Ho2 N4 U1 (Pbam) was studied in DFT-r2SCAN, where its nearest neighbours (U–N) equals 2.06 Å and its nearest neighbours (Ho–N) equals 2.30 Å.
Within r2SCAN+U+rVV10, Cl4 Hg1 Tl1 V1 (P21/m) is found to have a nearest neighbours (V–Cl) of 2.22 Å and a nearest neighbours (Tl–Hg) of 3.22 Å.
Cu7Zn3 (C2/m) was studied in DFT-r2SCAN, where its nearest neighbours (Cu–Zn) equals 2.53 Å and its nearest neighbours (Cu–Cu) equals 2.55 Å.
Within r2SCAN+rVV10, Br6 K3 Mg1 (Cmc21) is found to have a nearest neighbours (Mg–Br) of 2.46 Å, a nearest neighbours (Br–Br) of 3.08 Å and a nearest neighbours (K–Br) of 3.16 Å.
Within DFT-r2SCAN, Nb5MoSb2 (P-4m2) is found to have a nearest neighbours (Nb–Mo) of 2.62 Å, a nearest neighbours (Nb–Nb) of 2.62 Å and a nearest neighbours (Nb–Sb) of 2.93 Å.
Within r2SCAN+rVV10, Fe3(H2)4(PO4)2 (P-1) is found to have a nearest neighbours (H–H) of 0.76 Å, a nearest neighbours (P–O) of 1.54 Å and a nearest neighbours (Fe–O) of 1.90 Å.
Within r2SCAN+rVV10, C6H16N2O6 (P21) is found to have a nearest neighbours (H–O) of 0.97 Å, a nearest neighbours (H–N) of 1.04 Å, a nearest neighbours (C–H) of 1.09 Å and a nearest neighbours (C–O) of 1.25 Å.
Within r2SCAN+U, Mn1 O6 V2 Zr1 (P1) is found to have a nearest neighbours (V–O) of 1.95 Å, a nearest neighbours (Zr–O) of 2.03 Å and a nearest neighbours (Mn–O) of 2.10 Å.
Within r2SCAN+rVV10, TeO2 (Pnma) is found to have a nearest neighbours (Te–O) of 1.84 Å.
Rh1 Zn2 (Fddd) was studied in DFT-r2SCAN, where its nearest neighbours (Rh–Zn) equals 2.60 Å.
MgMoO4 (P2/c) was studied in DFT-r2SCAN, where its nearest neighbours (Mo–O) equals 1.79 Å and its nearest neighbours (Mg–O) equals 2.04 Å.
Within r2SCAN+rVV10, Au1 In5 Te8 (P-42m) is found to have a nearest neighbours (Au–Te) of 2.74 Å and a nearest neighbours (In–Te) of 2.78 Å.